DFT results

At the PBEsol level, oxygen interstitial at the 40.5° asymmetric Σ23 grain boundary (5 -14 3)/(-5 -13 6) in body-centered cubic molybdenum (MLFF-screened site, rank 8 out of 86 counting from the most stable, areal solute concentration 0.66 atoms/nm²) (remark: not checked against measurements) shows an impurity segregation energy from the most stable site in the molybdenum bulk (negative if the impurity is bound) of -2.04 eV.